First-principles data

Zn2V2O7 in P-1 by DFT-r2SCAN -> energy relative to competing phases 43 meV per atom
Ti2O3 (titanium(III) oxide) in Immm, double counting: following, bands: pbesol, kelvin: 600 by PBEsol+DMFT at 600 K -> magnetic-ion contribution to the states at the poorer edge of the DMFT gap (0 if there is no gap or a wide band sets it) 0.00 %
Cu2AuGe in Pmn2_1 by DFT-r2SCAN -> calculated density 11.58 g cm⁻³, energy relative to competing phases 103 meV per atom, cohesive energy Ec 3.70 eV atom⁻¹, DOS at the Fermi level 0.31 per eV per atom
Al2GeSiTe6 in R3 by r2SCAN+rVV10 -> calculated density 5.24 g cm⁻³, energy relative to competing phases 104 meV per atom, cohesive energy Ec 3.35 eV atom⁻¹, DOS at the Fermi level 0.16 per eV per atom
Mg3TaO5 in P1 by DFT-r2SCAN -> atomic volume 10.3 Å³ per atom
Y2ZrGeSe6 in P2/c by HSE06+D3 -> magnetic moment per atom 0.00 μB per atom
ScCo4Be8 in I4/mmm by a learned potential, on a structure that the potential relaxed and DFT didn't -> volume after relaxation with a machine-learning interatomic potential instead of DFT 9.64 Å³ per atom, MLIP formation energy (MLIP-relaxed structure, no DFT relaxation) -0.190 eV atom⁻¹, MLIP energy above competing phases (MLIP-relaxed structure, no DFT relaxation) 105 meV per atom
Ba2SrFeN3 in P2_1/m by DFT-r2SCAN -> theoretical minimum direct energy gap 0.19 eV
Si2Se3 in P-1 by r2SCAN+rVV10 -> calculated density 3.36 g cm⁻³, energy relative to competing phases 16 meV per atom, cohesive energy Ec 3.99 eV atom⁻¹
HgCd3Te4 in P-43m by r2SCAN+rVV10 -> E_form -0.43 eV atom⁻¹
BeAl2SiP4 in I-4 by AFQMC on cohesion (against r2SCAN) -> auxiliary-field quantum Monte Carlo correction to the cohesive energy 0.05 eV atom⁻¹
Ca2CuSnGeAs in P6_3mc by DFT-r2SCAN -> calculated density 4.90 g cm⁻³, energy relative to competing phases 19 meV per atom, cohesive energy Ec 3.75 eV atom⁻¹, DOS at the Fermi level 0.01 per eV per atom
CaCuO2 in P6_122 by r2SCAN+U -> atomic volume 13.4 Å³ per atom
CuFeSc2O5 in P-6m2 by r2SCAN+U -> atomic volume 12.0 Å³ per atom
Zr3Ta14Mn13 in P4/mmm by DFT-r2SCAN -> magnetic moment per atom 0.00 μB per atom
SrBS3 in P-1, nonmagnetic calculation by DFT-r2SCAN -> E_form -1.23 eV atom⁻¹
SrScO in P2/m by DFT-r2SCAN -> E_form -2.10 eV atom⁻¹
Sc9B in R-3m by DFT-r2SCAN (remark: the magnetic order is undecided) -> magnetic moment per atom 0.53 μB per atom
In2UO6 in P321 by r2SCAN+rVV10 -> modulus of rigidity 47 GPa, Young's modulus E 128 GPa
CuRh(SO4)2 in C2/m, (10-1)-oriented surface by DFT-r2SCAN -> vacuum work function 6.58 eV
Ga2(CN2)3 in R-3c by r2SCAN+rVV10 -> atomic volume 11.2 Å³ per atom
Ba2SnO3 in P-3 by PET-MAD, harmonic, on a structure that the potential relaxed and DFT didn't -> minimum optical mode frequency at Γ from a machine-learning force field (MLFF, imaginary modes negative) -17 cm^-1, ω_max(Γ) (MLIP, no LO-TO splitting) 613 cm^-1, phonon ω_min over cell-doubling q (ML potential, < 0 if imaginary) -50 cm^-1, largest imaginary phonon frequency from a machine-learning potential (given as negative, 0 if none) -50 cm^-1, maximum phonon frequency (machine-learning potential) 618 cm^-1
Ga7C in P-1 by DFT-r2SCAN -> E_form 0.04 eV atom⁻¹
Sr7LaGe2V6O24 in R-3m by DFT-PBEsol (remark: the magnetic order is undecided) -> magnetic moment per atom 0.00 μB per atom
LiMg2CoFeS5 in P3m1 by DFT-r2SCAN -> calculated density 3.03 g cm⁻³, energy relative to competing phases 116 meV per atom, cohesive energy Ec 3.96 eV atom⁻¹, DOS at the Fermi level 0.31 per eV per atom
CaRh2Se4 in Pnma by DFT-r2SCAN -> E_form -0.97 eV atom⁻¹
BaTi2O4 in Amm2 by r2SCAN+U -> calculated density 5.60 g cm⁻³, energy relative to competing phases 30 meV per atom
ZrO(NO2)2 in Imm2 by r2SCAN+rVV10 -> magnetic moment per atom 0.00 μB per atom
Hf6FeTe2 in P-62m by DFT-r2SCAN -> E_form -0.40 eV atom⁻¹
BiGaO3 in I4/m by optB86b-vdW -> magnetic moment per atom 0.00 μB per atom
ZnHfRuO6 in Pna21 by DFT-r2SCAN -> E_form -1.93 eV atom⁻¹
AuCrF3 in P1 by r2SCAN+U -> calculated density 7.76 g cm⁻³, energy relative to competing phases 72 meV per atom, DOS at the Fermi level 0.07 per eV per atom